DFT results

| formula | case | method | remark | Ea of defect diffusion in charge state +1, 100–400 °C [eV] | log10 of the diffusion pre-exponential factor D0 in cm²/s, charge state +1, 100 to 400 °C |
|---|---|---|---|---|---|
| amorphous indium tin zinc oxide (In:Sn:Zn = 1:1:1 in atomic ratio) with interstitial hydrogen | 150-atom model no. 6 | HSE06 + transition-state theory with r2SCAN prefactors | a learned potential made the glass; the activation energy is too high, to judge by measurements on In-Ga-Zn oxides | 1.38 | -1.2 |
| H_i in amorphous SnO₂ | 156-atom model no. 5 | r2SCAN + transition-state theory | a learned potential made the glass; the activation energy is too high, to judge by measurements on In-Ga-Zn oxides | 0.95 | -2.0 |
| interstitial H in amorphous Sn-Zn oxide (Sn:Zn = 1:1) | 155-atom sample no. 4 | r2SCAN + transition-state theory | a learned potential made the glass; the activation energy is too high, to judge by measurements on In-Ga-Zn oxides | 1.08 | -2.2 |
| H at an interstitial site in amorphous In-Ga oxide (In:Ga = 1:1 at. ratio) | 180-atom model no. 5 | r2SCAN + transition-state theory | a learned potential made the glass; the activation energy is too high, to judge by measurements | 1.06 | -1.7 |
| interstitial H in amorphous In-Ga-Sn-Zn oxide (In:Ga:Sn:Zn = 2:1:1:2) | 145-atom model no. 5 | HISS + transition-state theory with r2SCAN prefactors | a learned potential made the glass; the activation energy is too high, to judge by measurements on In-Ga-Zn oxides | 1.53 | -0.4 |
| H at an interstitial site in amorphous In-Sn oxide (In:Sn = 5:1 at. ratio) | 155-atom model no. 1 | HISS + transition-state theory with r2SCAN prefactors | a learned potential made the glass; the activation energy is too high, to judge by measurements on In-Ga-Zn oxides | 1.48 | -1.6 |
| H at an interstitial site in amorphous In-Zn oxide (In:Zn = 1:2 at. ratio) | 156-atom model no. 7 | r2SCAN + transition-state theory | a learned potential made the glass; the activation energy is too high, to judge by measurements; corrected for the glass's own relaxation | 0.96 | -1.8 |
| interstitial H in amorphous In-W-Zn oxide (In:W:Zn = 3:1:2) | 155-atom sample no. 4 | HSE06 + transition-state theory with r2SCAN prefactors | a learned potential made the glass; the activation energy is too high, to judge by measurements on In-Ga-Zn oxides | 1.48 | -2.2 |
| amorphous indium tin zinc oxide (In:Sn:Zn = 3:1:2 in atomic ratio) with interstitial hydrogen | 145-atom model no. 5 | HSE06 + transition-state theory with r2SCAN prefactors | a learned potential made the glass; the activation energy is too high, to judge by measurements on In-Ga-Zn oxides | 1.10 | -2.8 |
| amorphous indium gallium zinc oxide (In:Ga:Zn = 3:1:2 in atomic ratio) with interstitial hydrogen | 168-atom model no. 3 | r2SCAN + transition-state theory | a learned potential made the glass; the activation energy is too high, to judge by measurements; corrected for the glass's own relaxation | 1.06 | -2.5 |